Simulation summary

Formula & Space group & System & Theory & Remark & Result \\
\hline
low-density a-InGaZnO$_4$ model with ρ = 5.24 g·cm⁻³ & - & O atom (bonded to 2 In and 1 Ga at 1.81 to 2.18 Å), sample 4, generated by quenching, no defect introduced & HSE06 on r2SCAN geometries & such values missed their lab check; a learned potential made the glass & quadrupole coupling C_Q of ¹⁷O 3.94 MHz \\
O$_2$* dissociation to 2 O* on acac/Ir(111) at 1.9 acac/nm² & - & 1.61 nm² cell, acac: acetylacetonate & harmonic transition-state theory on rev-vdW-DF2 & this method missed its lab check on clean surfaces' barriers; an adsorbed state may be short-lived; the barrier may be too high, as the path starts above the reactants' lowest state & log10 of the forward rate constant in s⁻¹ (200 °C) 9.8; log10 of the forward rate constant in s⁻¹ (300 °C) 10.4; log10 of the forward rate constant in s⁻¹ (400 °C) 10.8 \\
HfZrO4 & Pc & F on O's site, polar orthorhombic phase, Hf and Zr in alternate (001) planes, charge 0, spin 1/2, on the O site with 1 Hf and 2 Zr at a mean 2.11 Å, about C1 symmetry, nucleus: Zr with 6 O at 2.11 to 2.39 Å and 1 F at 2.20 Å, with the most spin & PBEsol on HSE06 geometries & hardly checked against measurements for such a metal; much of the isotropic part may be the PAW potential's error; the isotropic part is numerically unsure by about 3 MHz; the orbital term is left out, and may be large; the isotropic part lacks core polarization & isotropic ⁹¹Zr hyperfine coupling a 49.7 MHz \\
a free-standing (111) film of 3 cation layers cut from monoclinic (P21/c) HfO2 & - & with 4 × (O replaced by 2 F) on each face per 49 Å² cell & one-shot HSE06 on r2SCAN+rVV10 orbitals and geometries & this method missed its lab check; the k-mesh can miss a band edge & ionisation energy (from the bulk band edge, mean of both faces) 10.48 eV \\
methylated silica glass (SiCOH) with three Si atoms for every two methyl groups (simulation cell Si$_{27}$C$_{18}$O$_{45}$H$_{54}$) & - & reaction Si-CH3 + H2S → Si-SH + CH4 of one molecule with one Si-CH3 bond, single site chosen for a low-energy transition state: bond length 1.84 Å, Si under attack with 3 O and 1 C neighbors, departing C with 3 H and 1 Si neighbors and angles to the bond of 109°, 112° and 112° & r2SCAN on r2SCAN+rVV10 geometries & barely checked against measurements; the glass is a bond-switching model; probably about 0.2 eV too low, to judge by coupled cluster on molecules & transition-state energy (relative to the free gas and the empty glass) 2.29 eV; activation barrier (from the molecule's lowest state beside the bond) 2.28 eV \\
breakdown of Ti(NH$_3$)Br already adsorbed on N/Ti-terminated TiN(100) into TiBr* and NH$_3$* & - & - & harmonic transition-state theory on r2SCAN+rVV10//rev-vdW-DF2 & the same calculation in rev-vdW-DF2 missed its lab check on barriers & log10 of the forward rate constant in s⁻¹ (200 °C) 7.8; log10 of the forward rate constant in s⁻¹ (300 °C) 8.7; log10 of the forward rate constant in s⁻¹ (400 °C) 9.2 \\
gaseous Rh(acac)(cod) & - & name: (acetylacetonato)(1,5-cyclooctadiene)rhodium & ωB97M-V//ωB97X-D3(BJ) & - & Rh 4d share of the orbital emptied by vertical ionization 85 %; Rh 5s share of the orbital emptied by vertical ionization 5 %; O 2p share of the orbital emptied by vertical ionization 4 %; root-mean-square radius of the orbital emptied by vertical ionization 1.2 Å \\
Si & - & tin–vacancy pair, q = 0, S = 1, approximate D$_{3d}$ symmetry & r2SCAN on HSE06 geometries & such values missed their lab check; the ground state is unsure; not corrected for spin contamination & zero-field splitting D (spin-spin part only) 233 MHz; size of the zero-field splitting E (spin-spin part only) 0.00 MHz \\
elementary step *Al(CH$_3$CH(CH$_2$)CH$_3$)2 → *Al(CH$_3$CH(CH$_2$)CH$_3$) + *CH$_3$CH(CH$_2$)CH$_3$ over the Al–Co-terminated CoAl (110) facet & - & - & harmonic transition-state theory on rev-vdW-DF2 & this method missed its lab check on barriers & log10 of the forward rate constant in s⁻¹ (200 °C) 10.0; log10 of the forward rate constant in s⁻¹ (300 °C) 10.6; log10 of the forward rate constant in s⁻¹ (400 °C) 10.9; log10 of the backward rate constant in s⁻¹ (300 °C, per site at unit coverages) 7.3 \\
single Mg atom on freestanding 1H-NbS$_2$ monolayer with an S divacancy formed by removing the top and bottom S atoms of one column & - & relaxed adsorbed position, 46 atoms per periodic cell of the sheet & rev-vdW-DF2 & - & work function (on the atom's side) 5.51 eV \\
4H-SiC & P6$_3$mc, no. 186 & nitrogen interstitial complexed with arsenic substituting for silicon, 4H, q = 0, Si site (4 × C at 1.89–1.90 Å) & DFT (r2SCAN) & - & Bader charge of C (mean over 2 atoms 3.8 Å from the defect's centre) -2.74 e; Bader charge of Si (one atom 4.1 Å from the defect's centre) 2.75 e \\
amorphous Ta$_2$O$_5$ with 4.7 OH/nm² & - & trimethoxy(propyl)silane adsorbed, 1.27 nm² of surface per supercell & transition-state theory on rev-vdW-DF2//r2SCAN+rVV10 & not checked against measurements; one patch of a glass that a learned potential made; the slab has a lower form & Arrhenius activation energy of molecular desorption (250 °C) 1.22 eV; log10 of the rate constant of molecular desorption in s⁻¹ (150 °C) 7.1; log10 of the rate constant of molecular desorption in s⁻¹ (250 °C) 9.9; log10 of the rate constant of molecular desorption in s⁻¹ (350 °C) 11.7; log10 of the rate constant of molecular desorption in s⁻¹ (450 °C) 13.1 \\